First-principles data

Hf6CrSn2 in P-62m by PBEsol+DMFT → largest local d moment surviving at long times in the paramagnet 0.262 μ_B, largest instantaneous d-shell magnetic moment 1.991 μ_B, quasiparticle mass enhancement 1.048
Ir5Co in P2/m, no. 10 by PBEsol → atomic volume 13.5 Å^3/atom
TiSnSe4 in C2/m, sheet, 1 layer by HSE06+D3(BJ) → computed band gap 0.00 eV
Ta2W3Mo2 in C2/m, no. 12 by r2SCAN → formation energy from the elements -0.11 eV/atom
Ga2B5P6Sb in R3m, no. 160, neutral V_B (site 5 of 5), pure-element reservoirs, 42-atom supercell by HSE06 (remark: doubtful: it includes the strain energy of another functional's geometry) → formation energy E_f 1.45 eV
BSe in R-3m, no. 166 by r2SCAN+D3(BJ) → strong-absorption onset (α = 10 μm⁻¹) 3.608 eV, R(589 nm) 23.18 %, refractive index n (λ = 589 nm) 2.857, optical constant k at λ = 589 nm 0.000, refractive index n (λ = 193 nm) 2.985, optical constant k at λ = 193 nm 2.267
In3AlP3As in R3m, no. 160, neutral V_P (site 5 of 6), supercell size: 48 atoms by HSE06 (remark: doubtful: the k-mesh, or the interpolation on it, may be too coarse) → computed largest spacing between adjacent energy levels near the Fermi level 0.466 eV, computed E_LUMO − E_HOMO 0.000 eV, total magnetic moment per cell 0.500 μ_B, maximum local spin moment 0.084 μ_B
CoPdNi2 in R3m, no. 160, (11-20) facet, 6.4 Å slab by PBEsol → surface energy σ 2.30 J/m2
SnSe in I4/m, (100) surface, 11.4 Å film by HSE06 → mean nearest-neighbour distance 2.707 Å, separation of the film's two opposite outermost atomic planes 8.962 Å, minimum nearest-neighbour distance 2.700 Å
Co3GaAl3 in R-3m, no. 166, In_Ga, 1/4 substitution by HSE06 (remark: doubtful: it includes the strain energy of another functional's geometry) → substitutional energy 1.08 eV
Ti2PdNi2 in P4/mbm, no. 127 by MACE-MPA-0 (machine-learned potential) → Hill-averaged shear modulus G_H 49.00 GPa, Hill-averaged Young's modulus 132.1 GPa, C11 212.8 GPa, C12 114.5 GPa, C13 119.6 GPa, C33 177.6 GPa
La3Ir2 in R-3, Ba substituting for La (14-fold site), 1 in 18 by r2SCAN → mean density of states in a window of roughly ±0.4 eV centred on E_F 0.739 states/eV per atom
Ti2AgAl3 in R-3m, no. 166, neutral V_Al, pure-element reservoirs, 24-atom supercell by MS-PBEl (remark: doubtful: it includes the strain energy of another functional's geometry) → formation energy E_f 1.58 eV
Co12NiPd3 in P-6m2, no. 187 by HSE06 (remark: doubtful: it includes the strain energy of another functional's geometry) → formation energy from the elements -0.04 eV/atom
Sn3Si13 in Pm, Bi substituting for Sn (site 2 of 3), 1 in 6 by r2SCAN → a-axis lattice constant 6.984 Å, b 3.967 Å, cell parameter along the c axis 13.11 Å, average distance from the dopant site to its 4 nearest neighbors 2.695 Å, relative change in volume per atom 0.575 %
Mg2Cd2HgSeTe4 in Cm, no. 8 by HSE06 → atomic volume 33.3 Å^3/atom
Nb6MnAl in Pm-3, no. 200, neutral V_Mn, supercell size: 32 atoms by PBEsol → mean density of states in a window of roughly ±0.4 eV centred on E_F 0.928 states/eV per atom
SrRu2GeAs in I4mm, neutral Sr interstitial, 25-atom cell by TM → mean density of states in a window of roughly ±0.4 eV centred on E_F 0.410 states/eV per atom
Mg3CrN4 in Pmn21, no. 31, Si_N (site 1 of 3), doped with 12.5% silicon by PBEsol → computed E_LUMO − E_HOMO 0.000 eV
Au6Si in P4/mmm, no. 123, Pt_Au (site 2 of 3), 1/24 substitution by PBEsol → substitutional energy 0.30 eV
Al2PAs in I-42d, (110) surface, 9.8 Å film by MACE-MPA-0 (machine-learned potential) → surface energy σ 0.75 J/m2
ZrTiZn4Al10 in P-1, no. 2 by LDA (remark: doubtful: it includes the strain energy of another functional's geometry) → ΔE_mix vs. C2/m TiZn2Al5 and C2/m ZrZn2Al5 6.701 meV atom⁻¹
CaMgAuIn in Cmc21, no. 36, (010) facet, 15.6 Å slab by MGGAC → mean density of states in a window of roughly ±0.2 eV centred on E_F 0.406 states/eV per atom
Co3Si2 in P-3m1, Sb substituting for Si, 1 in 12 by mBEEF → mean density of states in a window of roughly ±0.4 eV centred on E_F 0.333 states/eV per atom